Crystal & Space group & System & Functional & Remark & Result \\
\hline
TaC & Fm$\bar{3}$m, no. 225 & Sn solute, Δμ$_i$ ≤ 0 and vacancy E$_f$ ≥ 0 as the only bounds on the rich limits, no limits from other compounds & PBEsol on r2SCAN geometries & not checked against measurements & equilibrium activation energy for diffusion by the interstitial mechanism, relative to its most stable site (Ta-rich limit) 12.22 eV; equilibrium activation energy for diffusion by the interstitial mechanism, relative to its most stable site (C-rich limit) 12.65 eV \\
F-decorated Σ9 (114)[1$\bar{1}$0] symmetric tilt grain boundary in bcc W & - & solute coverage of 1.17 nm⁻² & r²SCAN & this method missed its lab check & lowest segregation energy E$_{seg}$,min with respect to the most stable solute site in bulk W (negative if bound) -3.48 eV \\
reaction Ru(tmm)(CO)3* → Ru(CH2C(CH)CH2)(CO)3* + H* on Ru(10-15) precovered with 11.8 H per nm² & - & 1.69 nm² cell, tmm: trimethylenemethane & rev-vdW-DF2 & this method missed its lab check on clean surfaces' barriers; a ligand is bound by another atom than usual & E$_a$ from the adsorbed reactant 1.07 eV \\
single manganese adatom at an A-type step, with its square microfacet, on Ag(111) & - & - & transition-state theory on RPBE with r2SCAN+rVV10's prefactor & the same calculation in r2SCAN+rVV10 missed its lab check on barriers; the adatom is metastable, as it's lower once it enters or rearranges the surface; the prefactor is assumed, and may be tenfold off & single-path rate of adatom descent at the step via atomic exchange at 25 °C 1.8e+10 s⁻¹; single-path rate of adatom descent at the step via atomic exchange at 100 °C 4.4e+10 s⁻¹ \\
non-crystalline In–Ga–Zn oxide with [In]:[Ga]:[Zn] = 5:1:6 & - & Zn atom (bonded to 4 O; 3.30 Å from the defect) at an O vacancy (charge 0; the missing O was bonded to 2 In and 1 Ga; nearest metals In at 1.6 Å, Ga at 1.7 Å, In at 2.4 Å, Zn at 3.3 Å and In at 3.6 Å) & LAK on r2SCAN geometries & such values missed their lab check; a learned potential made the glass; it may ionize in a larger cell & QCC C_Q for Zn-67 31.8 MHz \\
Co & Fm$\bar{3}$m, no. 225 & [100] tensile deformation with full transverse and shear relaxation & GGA-PBEsol & past the first instability in PBEsol & net magnetic moment M per 1-atom cell at tensile strain ε = 45% 1.85 μB; net magnetic moment M per 1-atom cell at tensile strain ε = 47.5% 1.85 μB \\
hexagonal La$_2$O$_3$ & - & C at the O position (C$_\text{O}$), total magnetic moment 0 μB for q = +6 and 1 μB for q = +5, metastable configuration at q = +5 & DD-r2SCAN & it has rearranged away from the named sites; one charge is never the lowest (negative U); an unsure charge correction; one vibration describes it poorly; from an extrapolated curve; such barriers missed their lab check, and real ones can be far lower & classical electron capture barrier at charge +6 from the configuration coordinate diagram 0.69 eV \\
non-crystalline In–Ga–Zn oxide with [In]:[Ga]:[Zn] = 3:2:1 & - & O atom (bonded to 1 In, 2 Ga and 1 Zn at 1.91 to 2.30 Å), pristine, quenched model 5 & r2SCAN with semicore states & such values missed their lab check; a learned potential made the glass; the sign means little, as η is near 1 & ¹⁷O quadrupolar coupling constant C_Q -3.61 MHz \\
polar o-Hf$_{0.25}$Zr$_{0.75}$O$_2$ with 3.12% of the cations replaced by Si & - & zero stress, single Zr$_{24}$Hf$_7$SiO$_{64}$ SQS, homogeneous polarization switching via the tetragonal phase & r2SCAN+rVV10 & - & mean displacement of the anion sublattice relative to the cation sublattice 0.515 Å; average effective charge carried by an anion during switching -1.95 e \\
baddeleyite (ZrO$_2$) & - & W at the Zr position (W$_\text{Zr}$), charge state +1, total spin 1/2, approximate point group C1 & r2SCAN on HSE06 geometries & - & total spin population on the O atoms 0.21 electrons; total spin population on the W atoms 0.74 electrons; total spin population on the Zr atoms 0.05 electrons \\
cassiterite (SnO$_2$) & - & Zn–Ta complex (Zn$_\text{Sn}$–Ta$_\text{Sn}$), ground-state configuration in each charge state & HSE & the supercell may bias an open shell's anisotropy; not checked against measurements & (+1/0) charge transition level above the VBM at -1.5% hydrostatic volume change 0.425 eV; (+1/0) charge transition level above the VBM at +1.5% hydrostatic volume change 0.454 eV; (+1/0) charge transition level above the VBM at -2% biaxial strain in the (001) plane 0.466 eV; (+1/0) charge transition level above the VBM at +2% biaxial strain in the (001) plane 0.429 eV; Fermi level above E$_V$ at which the stable charge state changes between +1 and 0, for the lowest-energy defect orientation at -1% strain under uniaxial stress along [100] 0.447 eV; Fermi level above E$_V$ at which the stable charge state changes between +1 and 0, for the lowest-energy defect orientation at +1% strain under uniaxial stress along [100] 0.445 eV \\
diffusion of the pair of substitutional Ta and a vacancy on Ni sites in bulk CsCl-type NiAl & - & - & GGA-PBEsol & not checked against measurements & diffusion barrier 2.62 eV \\
O-covered Pd(111) at a coverage of 5.1 O atoms/nm², starting from the clean surface & - & reaction H2O(g) → O(surface) + H2(g), 0.79 nm^2 surface supercell & r2SCAN+rVV10 & this method missed its lab check; a rebuilt layer, which a real surface needn't reach; its electronic state is in doubt; r2SCAN+rVV10's magnetism here may be an artefact & mean reaction energy between zero coverage and this coverage 1.17 eV \\
Al+W co-substituted HfO$_2$ with the tetragonal P42/nmc structure (cation-site fractions: 6.25% Al, 3.12% W) & - & zero stress, one Hf$_{29}$Al$_2$WO$_{64}$ special quasirandom structure (SQS) & r2SCAN+rVV10 & not checked against measurements; the tetragonal cell is distorted, and is tetragonal only on average & VRH bulk modulus 173 GPa; polycrystalline shear modulus in the Hill approximation 64 GPa \\
amorphous InGaZnO$_4$ with a low mass density of 5.24 g cm⁻³ & - & O atom (neighbours Zn at 1.95 Å (which has 4 O), Zn at 1.96 Å (3 O), Zn at 2.05 Å (3 O), In at 2.13 Å (5 O); 3.35 Å from the defect) at an O vacancy (charge 0; the missing O was bonded to 1 In and 2 Zn; nearest metals Zn at 1.6 Å, In at 1.8 Å, Zn at 2.1 Å, Zn at 3.8 Å and In at 4.0 Å) & r2SCAN with half a core hole & such values missed their lab check; a learned potential made the glass & change in oxygen K-edge X-ray absorption onset energy from that of the same atom without the defect -0.25 eV; defect-induced shift of the same atom's O K-edge absorption centroid 0.28 eV \\
Al$_3$Zr & I4/mmm, no. 139 & freestanding nanowire (growth direction [110], diameter 0.79 nm), D0_23, 16-atom axial repeat (Al$_{12}$Zr$_4$) & PBEsol on rescaled r2SCAN geometries & run without spin, though it may be magnetic & g(E$_F$), electronic density of states per atom at the Fermi level 0.659 states/(eV atom) \\
SiH$_2$OC(CH$_3$)(CHC(CH$_3$)(O))* → SiHOC(CH$_3$)(CHC(CH$_3$)(O))* + H* on Ir(100) & - & - & harmonic transition-state theory on r2SCAN+rVV10//rev-vdW-DF2 & the same calculation in rev-vdW-DF2 missed its lab check on barriers; the saddle is mainly another motion than the bond's breaking & log10 of the rate constant of the forward reaction in s⁻¹ at 200 °C 11.3; log10 of the rate constant of the forward reaction in s⁻¹ at 300 °C 11.6; log10 of the rate constant of the forward reaction in s⁻¹ at 400 °C 11.9; log10(k$_{rev}$/s⁻¹) at 300 °C, per site at unit coverages -0.3 \\
an α-In2Se3-type monolayer of GaInSe2Te (Se-Ga-Te-In-Se from the bottom) & - & relaxed from a polar start, fourfold metal below and sixfold above & r2SCAN+rVV10 & not checked against measurements; rough, as the gap is nearly or fully closed; another form is lower than the polar one; a negative gap means that bands overlap & computed band-gap energy -0.01 eV \\
non-crystalline In–Ga–Zn oxide with [In]:[Ga]:[Zn] = 1:4:1 & - & Ga atom (bonded to 4 O; to 5 O without the defect; 2.40 Å from the defect) at an O vacancy (charge 0; the missing O was bonded to 3 Ga and 1 Zn; nearest metals Ga at 1.4 Å, Ga at 1.8 Å, Ga at 2.4 Å, Zn at 2.5 Å and Ga at 3.7 Å) & LAK on r2SCAN geometries & such values missed their lab check; a learned potential made the glass & ⁷¹Ga quadrupole coupling constant (C_Q) -16.0 MHz \\
non-crystalline In–Ga–Zn oxide with [In]:[Ga]:[Zn] = 2:3:1 & - & O atom (bonded to 1 In and 2 Ga; 3.31 Å from the defect) at an O vacancy holding one H (charge +1; as H on metal; the missing O was bonded to 2 In, 1 Ga and 1 Zn; nearest metals Ga at 2.1 Å, In at 2.2 Å, Zn at 2.3 Å, In at 2.9 Å and Ga at 3.5 Å) & LAK on r2SCAN geometries & such values missed their lab check; a learned potential made the glass & ¹⁷O quadrupolar coupling constant C_Q 5.72 MHz \\
substitutional Ge on the Ti site in amorphous Ti$_{42}$C$_{17}$N$_{41}$ & - & mean of the per-site values & RPBE on r2SCAN geometries & not checked against measurements; a learned potential made the glass; some hops differ from the host atom's; sites were chosen for an easy hop of the host's atom & solute–vacancy binding energy for an adjacent Ti vacancy (positive = attraction) 0.46 eV \\
dissociation of [Cr(C$_2$O$_4$)(H$_2$O)$_4$]⁺ into [Cr(C$_2$O$_4$)(OH)(H$_2$O)$_3$] and H⁺ in aqueous solution & - & ligand, in any protonation state: oxalate & ωB97M-V/SMD//B3LYP-D4 with no outer waters and a literature proton hydration energy & this method missed its lab check; the method's mean absolute error on like measurements is 4.1 log units & −log K$_a$ at 25 °C -0.8; ΔG°_rxn(25 °C) -4.8 kJ mol⁻¹ \\
HfSiO4 & I41/amd & Si on Hf's site next to Ti on Hf's site, charge -1, spin 1/2, about Cs symmetry, nucleus: O with 1 Si at 1.63 Å, 1 Ti at 2.11 Å and 1 Hf at 2.23 Å, 2.11 Å from the atom with the most spin, mean of 2 alike & HSE & - & ¹⁷O HFC principal value A$_{ii}$ (lowest in magnitude) 3.32 MHz; ¹⁷O HFC principal value A$_{ii}$ (second largest in magnitude) 4.31 MHz; largest-magnitude principal value of the ¹⁷O hyperfine tensor 4.74 MHz; core spin-polarisation contribution to A$_{iso}$(¹⁷O) -0.65 MHz \\
amorphous Ga-Zn oxide (Ga:Zn = 1:2) & - & Zn atom (bonded to 5 O; to 4 O without the defect; 2.38 Å from the defect) at interstitial H (charge -1; as a hydroxyl; nearest metals Zn at 2.2 Å, Zn at 2.4 Å, Zn at 2.4 Å, Zn at 2.4 Å and Zn at 2.7 Å) & r²SCAN & not checked against measurements; a learned potential made the glass; metals trap two of the electrons, and in HSE06 such forms are almost never as stable as charge +1; includes a lasting rearrangement of the glass; without the cell's charged background, about 0.2 eV higher per unit of positive charge; with the core hole its sign may differ & initial-state ΔBE(Zn 1s) vs. the Zn mean in the defect-free film -0.14 eV; initial-state zinc 1s core-electron binding energy minus that of the same atom without the defect -0.10 eV \\
Si2N2O & Cmc21 & Mn on Si's site, charge -1, spin 2, about C1 symmetry, nucleus: Si with 1 O at 1.64 Å and 3 N at 1.68 to 1.74 Å, 3.0 Å from the atom with the most spin & r2SCAN on HSE06 geometries & - & spin-up minus spin-down electron count in the atom's Voronoi cell 0.011 electrons \\
MIM structure with a monoclinic HfO$_2$(010) dielectric, TiN(001) electrodes and 7.5 × 10¹⁴ cm⁻² of excess O & - & Hf atom (bonded to 7 O at 2.01 to 2.30 Å; 3.1 Å from the defect's centre; 3.1 Å into the monoclinic HfO2(010) from the electrode's outer plane) at interstitial H (2.1 Å into the monoclinic HfO2(010) from the electrode's outer plane) in a stack & r2SCAN ΔSCF & atoms' shifts narrowly missed their lab check; one small model of the interface; the oxide's binding energies are probably too high & ΔBE (Hf 4f, Fermi-referenced solid minus vacuum-referenced HfF$_4$ gas) -8.73 eV \\
β-Ga2O3 & C2/m & Al on Ga's site next to Be on Ga's site, charge +1, spin 1, on the Ga site with 4 O at a mean 1.84 Å and the Ga site with 6 O at a mean 2.00 Å, about C1 symmetry, nucleus: O with 1 Be at 1.80 Å and 2 Ga at 2.16 to 2.18 Å, with the most spin & HSE & - & isotropic ¹⁷O hyperfine constant A$_{iso}$ -28.0 MHz; electron–nuclear dipolar coupling constant T for ¹⁷O (A∥ = A$_{iso}$ + 2T) -65.9 MHz; eQV_zz/h at the ¹⁷O nucleus -14.1 MHz; nuclear quadrupole coupling asymmetry η 0.17; spin-up minus spin-down electron count in the atom's Voronoi cell 0.929 electrons; integrated s spin density inside the atomic PAW sphere 0.014 electrons \\
hexagonal wurtzite ZnO having Na on 4.17% of its cation sites and compensating vacancies on 2.08% of its O sites & - & zero stress, one Zn$_{46}$Na$_2$O$_{47}$ special quasirandom structure (SQS) & HSE06 on r2SCAN+rVV10 geometries & this method missed its lab check & computed band-gap energy (counting any defect levels) 2.46 eV \\
single Ag adatom on Ti(0001) with both in-plane lattice constants reduced by 1.5% & - & - & r2SCAN+rVV10 & not checked against measurements & adatom migration barrier for hopping in the most favorable direction 0.026 eV \\
initially bare β-Si3N4(10-10), after replacing 4.5 N per nm² by 3 Br each & - & 1.32 nm² cell & r2SCAN+rVV10 & a rebuilt layer, which a real surface needn't reach & average Bader atomic charge before the modification, for lifted surface Si bonded to 2 of the added Br 3.14 e; average Bader atomic charge after the modification, for lifted surface Si bonded to 2 of the added Br 2.99 e; average length on the unmodified surface of the back bonds to N that stay intact, for surface Si later lifted and bonded to 2 added Br 1.728 Å; mean bond length after surface treatment for the retained back bonds to nitrogen of a lifted surface silicon atom binding 2 added Br 1.747 Å \\
the aqueous cleavage of the Ta-O bond of TaO(OH)2-OTaO(OH)2 (a cluster model of Ta2O5) by NH2OH (by its O) & - & 3 further explicit waters, etchant at 1 mol/L, a path on which the metal first binds the new group & ωB97M-V/SMD//B3LYP-D4 & this method missed its lab check; includes the metal's uptake of water; the metal may hold too few waters; forms with a further bridge, which can be much lower, were left out & ΔG of the product complex vs. separated reactants (25 °C) -55.3 kJ mol⁻¹ \\
reaction CoCp(CO)2* → Co(CO)2* + (Cp)* on Si-terminated CoSi2(111) precovered with 5.4 CH3 per nm² & - & cell cross-section 1.49 nm^2 & rev-vdW-DF2 & this method missed its lab check on clean surfaces' barriers; the surface itself rearranges; DFT didn't follow the whole path; the clean surface's value is doubtful & transition-state energy relative to that on the clean surface, both referenced to the gas phase -0.26 eV \\